1. trigonal ditantalum nitride (10-10)/rhombohedral gallium oxide (01-12) stack: r2SCAN+rVV10 shortest nearest-neighbor distance across the interface 2.03 Å, interface dipole barrier 0.208 eV
2. tetragonal CuBS2 (101)/tetragonal NiSi3P4 (100) stack: r2SCAN+rVV10 shortest nearest-neighbor distance across the interface 2.15 Å, interface dipole barrier -0.455 eV
3. rhombohedral lanthanum aluminate (01-12)/trigonal lanthanum oxide (01-11) stack: r2SCAN+rVV10 shortest nearest-neighbor distance across the interface 2.29 Å
4. hexagonal Nb3Te4 (10-10)/tetragonal tungsten trioxide (001) stack: r2SCAN+rVV10 shortest nearest-neighbor distance across the interface 1.94 Å, interface dipole barrier -2.53 eV
5. orthorhombic Cu3Sn (001)/cubic zinc selenide (100) stack: r2SCAN+rVV10 shortest nearest-neighbor distance across the interface 2.43 Å, interface dipole barrier -0.242 eV
6. tetragonal hafnium silicate (100)/cubic silicon (111) stack: r2SCAN+rVV10 shortest nearest-neighbor distance across the interface 1.81 Å
7. cubic VTc (110)/tetragonal zinc fluoride (110) stack: r2SCAN+rVV10 shortest nearest-neighbor distance across the interface 2.04 Å, interface dipole barrier -0.887 eV
8. P42/mnm RuO2(100) on P63/mmc CuScO2(10-10): r2SCAN+rVV10 shortest nearest-neighbor distance across the interface 1.83 Å, interface dipole barrier 0.897 eV